Computed values

Formula, Functional, Remark, Activation enthalpy at 298 K (one step) [kJ/mol], Activation entropy at 298 K and 1 bar (one step) [J/(mol K)]
gas-phase reaction Ta(vinyl)Cl4 → TaHCl4 + C2H2, PBE0-D3(BJ), not checked against measurements; the saddle lies below the separated products, 178.8, -2